DFT results

Crystal, Case, Method, Remark, "ΔE_seg (bulk Rh substitutional reference, negative = exothermic segregation) [eV]"
Mn-doped Σ11 (113)[11̄0] symmetric tilt grain boundary in fcc Rh, "substituting for Rh 1.3 Å from the boundary plane, one solute atom per 0.84 nm²", r²SCAN, this method missed its lab check, -0.08